First-principles data

Ag₂Cu₇ (C2/m), neutral vacant Cu site (Va_Cu) (next to 3 Ag and 9 Cu), 27-atom cell by r²SCAN -> mean density of states in a window of roughly ±0.4 eV centred on EF 0.288 states/eV per atom
Ni₆SnSe₂ (I4mm), (1 0 0) surface, 5.5 Å film by HSE -> WF 4.7 eV
V₄AgS₈ (I4̄m2), (0 0 1) surface, 9.6 Å film by r2SCAN+D3(BJ) -> mean density of states in a window of roughly ±0.2 eV centred on EF 0.449 states/eV per atom, spin polarization around the Fermi energy 73.34 %, maximum local spin moment 1.516 μB
FrNaH₂ (P4/nmm), (1 0 0) surface, 4.5 Å film by r²SCAN -> IP 4.0 eV